We ran HISS on vanadium (V, which isn't a vacancy) on Hf's site in monoclinic HfO2 in P21/c (net spin 1 μB at charge 0 and 2 μB at charge -1) (remark: the host also self-traps holes; such values missed their lab check) and found that its Eem^vert (h⁺ capture, initial q = -1) is 1.44 eV and its E_abs for hole photoemission to the valence band from q = 0 (vertical) is 3.91 eV.